Computed values

Mg4Sc3TiRh4Pt4 [P-42m] | r²SCAN (remark: doubtful: the cell and its end members may not have kept one structure) | formation energy referenced to the P-42m phases of MgScRhPt and MgTiRhPt: -3.104 meV/atom